With r2SCAN, we obtain for a (010)-oriented surface of Zn₃Ni₂Sc₃ in Cmcm (spin polarization neglected) a WF of 3.3 eV.
With PBEsol+Gutzwiller, we obtain for TiZrCuS₄ in Imma a ratio of the Gutzwiller effective mass to the band mass of 1.07, an electronic specific heat coefficient per formula unit (Gutzwiller approximation) of 10.1 mJ/(mol K²) and a √⟨m_z²⟩ on the most magnetic site (DFT+Gutzwiller) of 1.44 μB.
Calculations on ScMnRh2 in P4/mmm with r2SCAN yield a rigidity modulus of 75 GPa and an E-modulus of 194 GPa.
Calculations on GaY₃N₂ in P6₃/mmc with r2SCAN yield a total magnetic moment per atom of 0.0 μB per atom.